Simulation summary

GGA-PBEsol gives rhombohedral Pd3Zn2Al2(0001) [R-3m] (t_film = 6.8 Å) a density of states within about 0.2 eV of the Fermi level of 0.464 states/eV per atom.
r²SCAN predicts that an In atom occupying an Ag lattice site (In_Ag) in rhombohedral AgNCO [R-3] (1 out of 6) has a calculated widest gap near the Fermi level of 2.751 eV and a calculated gap between filled and empty levels of 2.751 eV.